DFT results

Formula & System & Functional & Remark & Quadrupole coupling C_Q of ⁷¹Ga [MHz] & Field-gradient asymmetry η \\
\hline
amorphous InGaZnO$_4$ & Ga atom (bonded to 4 O; to 5 O without the defect; 2.02 Å from the defect) at an O vacancy holding one H (charge +1; as H on metal; the missing O was bonded to 1 In, 1 Ga and 2 Zn; nearest metals Ga at 2.0 Å, Zn at 2.2 Å, Zn at 2.4 Å, In at 3.0 Å and Ga at 3.1 Å) & r2SCAN & such values missed their lab check; a learned potential made the glass & 32.3 & 0.69 \\